First-principles data

Task: estimate the r²SCAN0 result for 27R-CSi (uniaxial [1-100] strain of +3%).
Answer: calculated band gap 3.70 eV
Experimentally, unstrained CSi (hexagonal, P63mc) has a band gap of 3.0 eV (293 K).

Task: estimate the r²SCAN+rVV10 result for Ge2Si3Sn (I-4m2) (uniaxial [001] strain of -3.6%).
Answer: volume 22.6 Å³ per atom

Q: What does PET-OMat-S (machine-learned potential) give for Ba2O9V3 (P21) (uniaxial [001] strain of +0.75%)?
A: The energy relative to the unstrained cell is 0.287 meV/atom and the uniaxial stress, positive in tension is 0.771 GPa.

Q: What does r²SCAN give for ordered In0.2Al0.8N (Imm2) (under biaxial strain of -2% in the (001) plane)?
A: The lattice constant a is 3.098 Å, the lattice constant b is 15.63 Å, the lattice constant c is 4.576 Å, the density is 4.388 g/cm³, the mean distance to the nearest neighbour is 1.897 Å and the shortest distance from Al to its first shell of neighbours is 1.861 Å.

Q: What does RPA@r²SCAN give for ClLiSeZn (R3m)?
A: The formation energy is -1.41 eV per atom.

Q: What does PET-MAD-S 1.6 (machine-learned potential) give for ordered In0.2Sc0.2Al0.6N (R3m)?
A: The elastic constant C44 is 46.20 GPa, the Poisson's ratio (Hill average) is 0.310, the longitudinal speed of sound in a polycrystal is 8.012 km/s, the transverse speed of sound in a polycrystal is 4.202 km/s and the elastic Debye temperature is 607.5 K.

Task: estimate the rVV10 result for InScSeTe2 (R-3m) (remark: without LO-TO splitting).
Answer: highest zone-center phonon frequency 221 cm⁻¹

Task: estimate the HSE result for Pd4TaTiZn2 (Cmmm).
Answer: formation energy -0.60 eV per atom

Q: What does GGA-PBEsol give for ordered Si1.5Ge1.5N4 (R-3m)?
A: The long-wavelength refractive index (mean over directions) is 2.470.

Q: What does r²SCAN+D3(BJ)-ATM give for AlGaS3 (Cc)?
A: The mean electronic relative permittivity is 4.978 and the long-wavelength refractive index (mean over directions) is 2.231.

Q: What does GGA-PBEsol give for CGe9Si2 (P3m1) (remark: without LO-TO splitting)?
A: The highest zone-center phonon frequency is 606 cm⁻¹.

Q: What does rev-vdW-DF2 give for Ru2Ga3 (I4/mmm) (+1.5% uniaxial strain along [100])?
A: The density of states within about 0.2 eV of the Fermi level is 0.432 states/eV per atom, the energy relative to the unstrained cell is 2.001 meV/atom and the uniaxial stress, positive in tension is 3.135 GPa.